Simulation summary

Formula	Space group	Functional	Remark	Net magnetic moment [μB per atom]
YNiAlB	Cmcm, #63	r2SCAN	-	0.0
Ba2Al2O5	C2/m, #12	r2SCAN	-	0.0
CsYHgTe3	Cmcm	HSEsol	-	0.0
R-phase TiNi	P-3, #147	r2SCAN	the magnetic order is undecided	0.0
IrCuB	Fddd, #70	r2SCAN	-	0.0
La2Pt2In	P4/mbm, #127	PBE	-	0.0
SrHf(BO3)2	R-3, #148	r2SCAN+U	-	0.0
ScIr3Al2	P-3m1, #164	r2SCAN	-	0.0